{"compound": "silicon oxycarbide (amorphous, 9 at% C, 0 at% H, model formula Si₄₂C₁₀O₆₄)", "system": "reaction Si-O + HCl → Si-Cl + H-O of one molecule with one Si-O bond, single typical site: bond length 1.66 Å, Si under attack with 3 O and 1 C neighbors, departing O with 2 Si neighbors and a bond angle of 129°", "method": "PBE0-D3(BJ) on r²SCAN+rVV10 geometries", "remark": "the same calculation in r2SCAN+rVV10 missed its lab check on reaction energies; the glass is a bond-switching model", "overall reaction energy from the free gas molecule and guest-free glass to the product (negative if downhill) [eV]": 1.14}
{"compound": "otherwise clean Ge(001)-2×1", "system": "reaction H* + H* → H2(g) (recombinative desorption) at neighbouring atoms of two dimers in one row (Ge-H and Ge-H), 2.56 nm² cell", "method": "rev-vdW-DF2//r²SCAN+rVV10", "remark": "not checked against measurements", "reaction energy including product desorption [eV]": 0.63, "reaction energy to the adsorbed products, before desorption [eV]": 0.57, "desorption energy of the gaseous product [eV]": 0.06}
{"compound": "bond scission of adsorbed CH₃CH₂CH₂CH₂ that gives CH₃CH₂CH₂CH* and H* on rhodium (211)", "method": "rev-vdW-DF2", "remark": "not checked against measurements", "surface reaction energy ΔE, each adsorbate in its own cell [eV]": -0.19}
{"compound": "disordered RuO2 layer on Ru(0001), with 3.8 OH per nm² (a model of ruthenium's native oxide)", "system": "reaction Hacac → acac* + H* (by O-H scission; Hacac = acetylacetone (enol)), 1.57 nm² cell", "method": "optB88-vdW//r²SCAN+rVV10", "remark": "not checked against measurements; its electronic state is in doubt; one patch of a glass that a learned potential made", "reaction energy from the separated reactants to the adsorbed products [eV]": -1.17}
{"compound": "hydrogenated amorphous silicon carbide (SiC:H) with 42% H (modelled as Si40C44H60)", "system": "reaction Si-C + NH3 → Si-NH2 + H-C of one molecule with one Si-C bond, at one 1.9 Å bond picked as typical, with the attacked Si bonded to 4 C, and the leaving C to 2 H and 2 Si at angles of 106°, 108° and 109° to the bond", "method": "r²SCAN on r²SCAN+rVV10 geometries", "remark": "the same calculation in r2SCAN+rVV10 missed its lab check on reaction energies; the glass is a bond-switching model", "overall reaction energy from the free gas molecule and guest-free glass to the product (negative if downhill) [eV]": 1.99}
{"compound": "CH₄(ad) → CH₃(ad) + H(ad) on Al/Ni-terminated NiAl(110) precovered with 12.8 × 10¹⁴ Al atoms/cm²", "system": "0.94 nm² surface supercell", "method": "r²SCAN+rVV10//rev-vdW-DF2", "remark": "not checked against measurements; the surface itself rearranges", "surface reaction energy ΔE, each adsorbate in its own cell [eV]": 0.18}
{"compound": "Cu₂O(100) with a bridging OH density of 5.6 nm⁻², as a model of the native oxide on Cu", "system": "reaction C6H11O* + H2 → C6H12O + H* at a full inhibitor layer of 3-hexyne (bound by hexyne + H* → C6H11*; 2.8 per nm²), 1.43 nm² surface unit cell", "method": "r²SCAN+rVV10", "remark": "this method missed its lab check on layers' densities and losses; the gaseous product is hardly bound there", "reaction energy from the separated reactants to the adsorbed products [eV]": 0.80}
{"compound": "SiH₂OC(CF₃)(CHC(CF₃)(O))* → SiHOC(CF₃)(CHC(CF₃)(O))* + H* on Cu(111)", "method": "r²SCAN+rVV10//rev-vdW-DF2", "remark": "not checked against measurements", "surface reaction energy ΔE, each adsorbate in its own cell [eV]": -0.18}
{"compound": "2×1-reconstructed clean Si(001) surface at −1.5% biaxial in-plane strain", "system": "reaction P (second layer) + Si (top layer) → P (top layer) + Si (second layer) (direct exchange between the top two layers; the two bonded atoms swap places directly, with no adatom or vacancy to help), surface cell area 2.29 nm²", "method": "r²SCAN+rVV10", "remark": "not checked against measurements", "reaction energy, E(products) − E(reactants) [eV]": -0.74, "reaction energy for forming the product at the most favourable site found [eV]": -0.80}
{"compound": "the reaction iPr-amd* → CH3CH(CH3)NCCH3* + CH3CH(CH3)N* on Si-terminated CoSi2(111)", "system": "iPr-amd: N,N'-diisopropylacetamidinate", "method": "rev-vdW-DF2", "remark": "not checked against measurements", "surface reaction energy ΔE, each adsorbate in its own cell [eV]": -0.03}
{"compound": "clean W(110)", "system": "reaction HfCl4 → HfCl3* + Cl*, 1.13 nm² surface unit cell", "method": "optB88-vdW//r²SCAN+rVV10", "remark": "not checked against measurements; other bonds change too", "reaction energy from the separated reactants to the adsorbed products [eV]": -2.48}
{"compound": "NiSi(010) surface step SiClF₂(ad) → SiF₂(ad) + Cl(ad) (Ni/Si-terminated, cell edges b < a < c)", "method": "RPBE//rev-vdW-DF2", "remark": "not checked against measurements", "surface reaction energy ΔE, each adsorbate in its own cell [eV]": -0.44}
{"compound": "H–Si(110) (every top-layer Si singly H-terminated)", "system": "reaction B2H6 → B2H5* + H* (opening one of the surface's Si-Si bonds), 1.25 nm² surface unit cell", "method": "HSE06-D3(BJ)//r²SCAN+rVV10", "remark": "not checked against measurements", "reaction energy from the separated reactants to the adsorbed products [eV]": 0.55}
{"compound": "the reaction Mo(CH2CHCH2)Cp(CO)* → Mo(CH2CHCH2)(CO)* + (Cp)* on Mo(110)", "method": "RPBE//rev-vdW-DF2", "remark": "this method puts whole depositions too far uphill", "surface reaction energy ΔE, each adsorbate in its own cell [eV]": -0.30}
{"compound": "reaction Mo((CH3)3CNH)((CH3)3CN)(NH)* + H* → Mo((CH3)3CN)(NH)* + (CH3)3CNH2* on Mo/N-terminated β-Mo2N(001)", "method": "optB88-vdW//rev-vdW-DF2", "remark": "this method puts whole depositions too far uphill; the program warned about an electronic state", "surface reaction energy ΔE, each adsorbate in its own cell [eV]": 0.21}
{"compound": "the reaction RuO* → Ru* + O* on Al-terminated RuAl(100)", "method": "r²SCAN+rVV10//rev-vdW-DF2", "remark": "this method puts whole depositions too far uphill", "surface reaction energy ΔE, each adsorbate in its own cell [eV]": -0.22}
{"compound": "TiCl* + H* → Ti* + HCl* on Al₃Ti (110), Al-terminated surface", "method": "r²SCAN+rVV10//rev-vdW-DF2", "remark": "this method puts whole depositions too far uphill", "surface reaction energy ΔE, each adsorbate in its own cell [eV]": 2.44}
{"compound": "cyclo[C(CH₃)CH₂CH₂CH₂CH₂]* → cyclo[C(CH₃)CH₂CH₂CH₂CH]* + H* on Si-terminated PtSi(011) (b < a < c)", "method": "rev-vdW-DF2", "remark": "not checked against measurements", "surface reaction energy ΔE, each adsorbate in its own cell [eV]": -0.32}
{"compound": "amorphous SiO2 with 4.1 OH per nm²", "system": "reaction O-H* + Ta(NMe2)5 → O-Ta(NMe2)4* + HNMe2 (Ta(NMe2)5 = pentakis(dimethylamido)tantalum) at a full inhibitor layer of bis(dimethylamino)dimethylsilane (bound by SiMe2(NMe2)2 + H* → SiC4H12N* + C2H7N; 2.1 per nm²), 1.45 nm² cell", "method": "HSE06-D3(BJ)//r²SCAN+rVV10", "remark": "not checked against measurements; one patch of a glass that a learned potential made; the slab has a lower form", "reaction energy from the separated reactants to the adsorbed products [eV]": 0.32, "reaction energy including product desorption, relative to the separated reactants [eV]": 0.75}
{"compound": "CHOH* → HCO* + H* on the Sc/Si-terminated ScSi(010) surface (lattice constants c < a < b)", "method": "r²SCAN+rVV10//rev-vdW-DF2", "remark": "not checked against measurements; the program warned about an electronic state", "surface reaction energy ΔE, each adsorbate in its own cell [eV]": -1.42}
{"compound": "splitting of surface-bound SiH₃OC(CH₃)(CHC(CH₃)(O)) into surface-bound acac and SiH₃ fragments on the RhSi(011) slab terminated by silicon (structure type MnP, cell edges b < a < c)", "system": "acac: acetylacetonate", "method": "rev-vdW-DF2", "remark": "not checked against measurements; a lower, chelated state may have been missed", "surface reaction energy ΔE, each adsorbate in its own cell [eV]": -0.74}
{"compound": "reaction Co(cyclo[CCHCHCHCH])* → Co* + cyclo[CCHCHCHCH]* on Co/Si-terminated CoSi(100) precovered with 15.4 Si per nm²", "system": "1.17 nm² surface supercell", "method": "optB88-vdW//rev-vdW-DF2", "remark": "this method puts whole depositions too far uphill; the surface itself rearranges; the layer rearranges into a higher form than its reference, and a lower one may exist", "surface reaction energy ΔE, each adsorbate in its own cell [eV]": -0.51}
{"compound": "reaction Al(CH3)3* → Al(CH3)2* + CH3* on Al-terminated θ-CuAl2(001) precovered with 15.7 Al per nm²", "system": "1.46 nm² surface supercell", "method": "RPBE//rev-vdW-DF2", "remark": "this method puts whole depositions too far uphill; the surface itself rearranges; an adsorbed state may be short-lived", "surface reaction energy ΔE, each adsorbate in its own cell [eV]": -0.63}
{"compound": "elementary step CCHC(C)O* + * → CCHCO* + C* on Ru(101̄5)", "method": "r²SCAN+rVV10//rev-vdW-DF2", "remark": "not checked against measurements", "surface reaction energy ΔE, each adsorbate in its own cell [eV]": 0.11}